vdW-DF-cx gives Au₄Ti in I4/mmm (remark: doubtful: it relaxed to a cell whose proportions differ from the given one's by over 8%) a mean density of states in a window of roughly ±0.2 eV centred on E_F of 0.453 states/eV per atom.
r²SCAN gives Cu₄LaZn₂ in I4/mmm a mean density of states in a window of roughly ±0.2 eV centred on E_F of 0.407 states/eV per atom.
r²SCAN predicts that Li₇Ni in Fm3̄m has a mean density of states in a window of roughly ±0.2 eV centred on E_F of 0.405 states/eV per atom.
r²SCAN gives CHfTeZr in P6̄m2 a mean density of states in a window of roughly ±0.2 eV centred on E_F of 0.213 states/eV per atom.
HSE12s gives AlMg₂Ru in P6₃/mmc a mean density of states in a window of roughly ±0.2 eV centred on E_F of 0.486 states/eV per atom.
r2SCAN+SOC gives Mg2NbAg3 in P4/mmm a mean density of states in a window of roughly ±0.2 eV centred on E_F of 0.466 states/eV per atom.
r²SCAN gives CdPbSb₄Sn₂ in I4̄ ((001) plane strained biaxially by -0.8%) a mean density of states in a window of roughly ±0.2 eV centred on E_F of 0.315 states/eV per atom, an elastic strain energy of 0.490 meV per atom and a direction-averaged in-plane stress σ_ip (positive for tension) of -0.245 GPa.
HSE gives CaGaPt₂Sr in Imm2 ((010) plane strained biaxially by -0.5%) a mean density of states in a window of roughly ±0.2 eV centred on E_F of 0.285 states/eV per atom, an elastic strain energy of 0.546 meV per atom and a direction-averaged in-plane stress σ_ip (positive for tension) of -0.743 GPa.
GGA-PBEsol predicts that CoHfMoZr in P4mm (at the lattice parameters of HfZrMoRh) has a mean density of states in a window of roughly ±0.2 eV centred on E_F of 0.939 states/eV per atom, a mean Fermi velocity ⟨v_F⟩ of 3.147 10⁵ m/s, a degree of spin polarisation around E_F of -9.86 % and a largest atomic spin magnetic moment of 0.542 μB.
BLYP predicts that CoAuNi in I4mm has a mean density of states in a window of roughly ±0.2 eV centred on E_F of 1.168 states/eV per atom, a mean Fermi velocity ⟨v_F⟩ of 2.405 10⁵ m/s, a degree of spin polarisation around E_F of -72.84 % and a largest atomic spin magnetic moment of 1.814 μB.
HSE predicts that Pt6MgAl in Fm-3m has a mean density of states in a window of roughly ±0.2 eV centred on E_F of 0.577 states/eV per atom.
GGA-PBEsol predicts that ScSnTe in P4/nmm (under 4 GPa) has a mean density of states in a window of roughly ±0.2 eV centred on E_F of 0.480 states/eV per atom.